1. SrNi₂B₂N (I4/mmm, #139): DFT-r2SCAN intrinsic resistivity at 300 K 36.6 uOhm cm
2. orthorhombic lithium magnesium nitride: DFT-r2SCAN effective hole mass m_h* along the direction of largest mass 4.80 m0, vertical energy spacing from the valence band edge to the next band below 0.08 eV, min[E_CB2(k) − E_CB1(k)] for k near the CBM 0.00 eV, minimum splitting between the top two valence bands near the VBM 0.00 eV